DFT results

r2SCAN+rVV10 predicts that MoCl5 adsorbed on a full inhibitor layer of methanesulfonic acid (bound by MeSO3H + OH* → CH3SO3* + H2O; 3.4 per nm²), less one molecule per cell, on amorphous SiO2 with 4.1 OH per nm² (1.45 nm² cell) (remark: not checked against measurements; one patch of a glass that a learned potential made; the slab has a lower form) has a molecular adsorption energy (negative if bound) of -0.96 eV.